First-principles data

formula, space group, method, result
HfPdGa, P-62c, r2SCAN, DOS at EF with SOC 0.34 per eV per atom
SrWMnP₂, I-4m2, r2SCAN, ε2 at 0.5 eV excluding the intraband (Drude) term 22; ε2 at 0.75 eV excluding the intraband (Drude) term 22; ε2 at 1 eV excluding the intraband (Drude) term 25; ε2 at 1.25 eV excluding the intraband (Drude) term 12; ε2 at 1.5 eV excluding the intraband (Drude) term 11; ε2 at 2 eV excluding the intraband (Drude) term 13
Rb₂Sn₂O₃, R-3m, HSE06, theoretical lowest direct bandgap 1.74 eV; theoretical band gap including spin-orbit coupling 1.65 eV; theoretical smallest same-k valence-to-conduction gap with SOC 1.65 eV
V6CoRu5, Immm, r2SCAN, cell volume per atom 13.2 Å³ per atom